First-principles data

WC gives the (100) face of hafnium zirconate (HfZrO₄) (space group P2₁) (15.3 Å film) (remark: doubtful: it includes the strain energy of another functional's geometry) a surface energy of 1.73 J/m2.

LDA gives the (111) face of HgAg₃ (space group Pm-3m) (4.7 Å film) a work function of 4.87 eV.

GGA-PBE predicts that a substitutional Ag impurity at the Cd site (Ag_{Cd}) in MgCdZn₂O₄ (space group Amm2) (25% Ag) has a calculated widest gap near the Fermi level of 0.387 eV and a calculated gap between filled and empty levels of 0.022 eV.

GGA-PBE predicts that MgBe₃O₄ (space group Cm) has a mean distance from Be to its 4 nearest neighbours of 1.711 Å and a mean distance from Mg to its 4 nearest neighbours of 1.888 Å.

GGA-PBE gives Ti2C (space group Fd-3m) a density of states within about 0.4 eV of the Fermi level of 0.525 states/eV per atom.

PBEsol+U gives Co substituting for Cu in Na3CuO2 (space group R-3c) (1 in 4) a net spin moment of the cell of 2 μB and a largest spin moment on one atom of 1.853 μB.

GGA-PBE predicts that Ga substituting for Al in layered hexagonal AlN (space group P63/mmc) (1 in 16) has a lattice constant a of 3.313 Å, a lattice constant c of 4.226 Å, a mean distance from the doped site to its 5 nearest neighbours of 2.038 Å and a change in volume per atom of 0.999 %.

PBE0@PBE gives the (010) face of Na₂CdSnSe₄ (space group C2/m) (8.0 Å film) an electron affinity of 3.33 eV.

WC predicts that a thin (11-20)-oriented layer of Ga₂NAs (about 7 Å thick (on the ordered crystal's own axes), with P for the outermost As) has an electron affinity of 4.44 eV.

MACE-MPA-0 (machine-learned potential) gives neutral antisite Si on the Ge sublattice (Si_{Ge}) in Si₂GeSn (space group P3m1) (36-atom cell, from the pure elements) a defect formation energy of 0.02 eV.

GGA-PBE predicts that the (001) surface of Na2CdSnS4 (space group I-42m) (6.6 Å film) has an electron affinity of 5.66 eV.

GGA-PBE predicts that FeMoGe₂ (space group P2₁) has a density of states within about 0.2 eV of the Fermi level of 0.769 states/eV per atom, a spin polarisation near the Fermi level of -36.05 % and a largest spin moment on one atom of 1.852 μB.

Experimentally, Au (fcc, Fm-3m) has a mean surface energy of 1.4 J/m² (solid surface tension). GGA-PBEsol predicts that the (111) surface of Au (space group Im-3m) (13.1 Å film) has a surface energy of 1.22 J/m2.

In experiments on SiO2 (quartz, P3121), the mean surface energy is 0.78 J/m² (powder). LAK gives the (0001) face of low quartz (silicon(IV) oxide) (9.1 Å film) (remark: doubtful: it includes the strain energy of another functional's geometry) a surface energy of 2.61 J/m2.

GGA-PBE predicts that the (010) face of MoGeSi (space group P2₁/m) (3.4 Å film) has a mean distance to the nearest neighbour of 2.470 Å, a distance between the film's outermost nuclei of 1.968 Å and a shortest distance between two atoms of 2.376 Å.

PET-OMAD-S (machine-learned potential) predicts that the (0001) face of 4H-germanium (20.0 Å film, hydrogen-capped) has a surface energy relative to the bulk and H2 molecules of 0.272 J/m².